Calculated properties

PBEsol predicts that α-rhombohedral elemental boron (sheared by +1.2% between the [11̄00] and [0001] axes) (remark: without LO-TO splitting) has a highest zone-center phonon frequency of 1184 cm-1.